Computed values

r²SCAN+rVV10 run on free-standing (010) slab of antipolar orthorhombic (Pbca) Hf0.5Zr0.5O2 with 8 cation layers, indices in the a, b, c = 10.0, 5.2, 5.1 Å setting, Hf/Zr alternating plane by plane, adsorbate-free (remark: not checked against measurements) finished: longitudinal surface stress along the 5.06 Å edge of the surface cell (negative if compressive) = -1.03 N/m, transverse surface stress (90° to the 5.06 Å cell axis, tensile > 0) = -2.94 N/m, absolute in-plane shear surface stress parallel to the 5.06 Å cell edge = 0.00 N/m